Simulation summary

Q: What does PBEsol give for Ba4BiAs in Cmcm?
A: The N(E) within ~0.4 eV of EF is 0.620 states/eV per atom.

Q: What does r2SCAN give for the Al_Zn defect (site 3 of 3) in CoZn3O4 in Pm (1 out of 12) (remark: doubtful)?
A: The N(E) within ~0.4 eV of EF is 0.071 states/eV per atom.

Task: estimate the PBE result for WMo3 in Cmmm.
Answer: N(E) within ~0.4 eV of EF 0.621 states/eV per atom

Task: estimate the PBE result for the Zn_Au defect (next to 4 Au, 4 Mo and 4 Pt) in Mo2Pt3Au3 in P4mm (Zn doping level: 8.33%).
Answer: N(E) within ~0.4 eV of EF 1.498 states/eV per atom

Task: estimate the RPBE result for Se in Pm-3m.
Answer: N(E) within ~0.4 eV of EF 0.512 states/eV per atom

Task: estimate the rev-vdW-DF2 result for a neutral Ti-on-Y antisite (next to 1 Ge, 4 Si and 4 Ti) in Y2Ti2GeSi in P4mm (24-atom cell).
Answer: N(E) within ~0.4 eV of EF 1.001 states/eV per atom

Q: What does RPBE give for the V_As^{0} defect (next to 3 Co, 1 Ni and 6 Si) in CoNiSi2As2 in R3m (24-atom supercell)?
A: The N(E) within ~0.4 eV of EF is 0.485 states/eV per atom.

Task: estimate the PBEsol result for the V_Sb^{0} defect in anti-Th3P4-type La4Sb3 (28-atom supercell).
Answer: N(E) within ~0.4 eV of EF 1.003 states/eV per atom

Q: What does AM05 give for Ba3N in P-31m?
A: The N(E) within ~0.4 eV of EF is 0.630 states/eV per atom.

Q: What does LDA give for CoIrGa6 in Pmn21?
A: The N(E) within ~0.4 eV of EF is 0.333 states/eV per atom.

Task: estimate the SCAN result for the Pb_Cu defect in CuAlTe2 in R-3m (1 out of 7) (remark: doubtful).
Answer: N(E) within ~0.4 eV of EF 0.288 states/eV per atom

Q: What does PBEsol give for the Cu_Pd defect in PtPdSi in I-4m2 (1 out of 8)?
A: The N(E) within ~0.4 eV of EF is 0.421 states/eV per atom.

Task: estimate the LDA result for the V_Ir^{0} defect in RuIr2Si6 in P-3m1 (36-atom supercell).
Answer: N(E) within ~0.4 eV of EF 0.357 states/eV per atom

Task: estimate the r²SCAN+rVV10 result for HfPtTe4 in C2/m.
Answer: N(E) within ~0.4 eV of EF 0.364 states/eV per atom

Q: What does r2SCAN give for the Mn_Ti defect (site 3 of 3) in Ti3VAl2C2 in P3m1 (1 out of 12)?
A: The N(E) within ~0.4 eV of EF is 0.415 states/eV per atom, the spin polarization near the Fermi level is -0.97 %, the net μ_spin per cell is 3.225 μB and the largest local spin magnetic moment μ_spin is 2.902 μB.

Task: estimate the r2SCAN result for Se substituting for N in InAlNSb in R3m (14.3% Se).
Answer: N(E) within ~0.4 eV of EF 0.191 states/eV per atom

Task: estimate the PBE result for Pd4TeSe7 in P3m1.
Answer: N(E) within ~0.4 eV of EF 0.399 states/eV per atom

Q: What does PBE give for Ca3Hg3AsP2 in P-62m?
A: The N(E) within ~0.4 eV of EF is 0.395 states/eV per atom.

Q: What does rSCAN give for KCu4S3 in P4/mmm (remark: doubtful)?
A: The N(E) within ~0.4 eV of EF is 0.396 states/eV per atom.

Q: What does PBE give for Ti4Ni4Ge2PtSi in Pm?
A: The N(E) within ~0.4 eV of EF is 0.737 states/eV per atom and the E_mix (ref. Ti2Ni2GeSi and Ti2Ni2GePt, both Pmn21) is 1.560 meV per atom.

Q: What does PBE give for W substituting for Ta (site 1 of 2) in Ta4NbC5 in R-3m (8.33% W)?
A: The N(E) within ~0.4 eV of EF is 0.348 states/eV per atom.

Task: estimate the PBEsol result for NbCo2 in I41/amd.
Answer: N(E) within ~0.4 eV of EF 1.580 states/eV per atom

Q: What does r²SCAN+rVV10 give for N substituting for O in Ga2CO in R3m (1 in 7)?
A: The N(E) within ~0.4 eV of EF is 0.107 states/eV per atom.

Task: estimate the PBEsol result for Na2NBr in P-6m2.
Answer: N(E) within ~0.4 eV of EF 0.319 states/eV per atom

Q: What does r²SCAN+D3(BJ) give for the V_Se^{0} defect (site 2 of 2) in Nb2S3Se in P3m1 (36-atom supercell) (remark: doubtful)?
A: The N(E) within ~0.4 eV of EF is 0.608 states/eV per atom.

Q: What does r2SCAN give for the V_P^{0} defect (8-fold site) in Cu4TiP2As2 in P4/mmm (36-atom supercell)?
A: The N(E) within ~0.4 eV of EF is 0.393 states/eV per atom.

Q: What does rev-vdW-DF2 give for HfMoSe3Te in P3m1?
A: The N(E) within ~0.4 eV of EF is 0.400 states/eV per atom.

Q: What does r2SCAN give for TiTaVC3 in I4mm?
A: The N(E) within ~0.4 eV of EF is 0.424 states/eV per atom.

Task: estimate the r2SCAN result for a neutral Si vacancy in FeB-type TiSi in Pnma (32-atom cell).
Answer: N(E) within ~0.4 eV of EF 0.524 states/eV per atom

Q: What does vdW-DF-C09 give for a neutral Cu vacancy in CoCu2Al in R-3m (36-atom cell)?
A: The N(E) within ~0.4 eV of EF is 0.715 states/eV per atom, the spin polarization near the Fermi level is -47.37 %, the net μ_spin per cell is 14.16 μB and the largest local spin magnetic moment μ_spin is 1.621 μB.

Task: estimate the BLYP result for GeSi4C4Sn in Cm.
Answer: N(E) within ~0.4 eV of EF 0.098 states/eV per atom

Q: What does r2SCAN give for the Ta_Hf defect in HfTiSi4 in Amm2 (1 out of 9)?
A: The N(E) within ~0.4 eV of EF is 0.259 states/eV per atom.